{"compound": "double perovskite UMgBa₂O₆", "method": "r2SCAN", "volume [Å³/atom]": 14.8}
{"compound": "Sr₃N", "space_group": "P6₃/mcm, #193", "method": "rev-vdW-DF2", "density [g/cm³]": 3.19, "energy above competing phases [meV/atom]": 18, "states at Fermi level [per eV per atom]": 0.59}